Computed values

- Cs2 O3 Ti1 in Cmce, No. 64: DFT-r2SCAN magnetic moment 0.00 μB per atom
- B2 C4 W5(101̄3) in P6₃/mmc, No. 194: DFT-r2SCAN surface energy 4.02 J/m²
- Ca1 Na3 Si8 in P3̄m1, No. 164: DFT-r2SCAN width of the clear window above the lowest plasmon 0.04 eV, width of the hyperbolic range of photon energy 0.07 eV, chroma C* 9, lightness L* 61, redness a* -3, yellowness b* -8
- Sc2 Se6 Sn1 in P3̄1m, No. 162: r2SCAN+rVV10, for the best-conducting or the mean polarisation (remark: above a zero of ε1 at 1.34 eV that is too damped to count) energy of the lowest plasmon for the best-conducting or the mean polarisation 7.88 eV
- CoGa4N5 in P3m1: DFT-r2SCAN formation energy -0.43 eV per atom
- As2 S3 in P6₃, No. 173, temperature: 600, bands: hse06, doping: 21: Boltzmann transport at a constant relaxation time (r2SCAN's bands fitted to HSE06's, with spin-orbit coupling) peak power factor with holes at 600 K for 10 fs 7.8 μW/(cm K²), peak power factor with holes at 600 K for 10 fs along the best axis 11.8 μW/(cm K²), ratio of the best axis's peak power factor with holes at 600 K to the worst axis's at that doping 2.1
- Na4 O18 P6 Sn1 in P1, No. 1: r2SCAN+rVV10 bulk modulus 48 GPa
- Ca1 Hf2 O5 in P2₁2₁2₁, No. 19, nonmagnetic calculation: DFT-HSE06 calculated band gap 5.56 eV
- In3 S2 Se2 in C2/m, No. 12: DFT-r2SCAN shear modulus 29 GPa, Young's modulus 73 GPa
- F6 Sr1 Zn2 in P3̄1m, No. 162: DD-r2SCANH with spin-orbit coupling calculated band gap 10.79 eV
- Ba2 O16 Te7 in C2, No. 5: PBE0 formation energy -1.31 eV per atom
- As2 S5 Sn2 in P3̄m1, No. 164: DFT-r2SCAN magnetic moment 0.00 μB per atom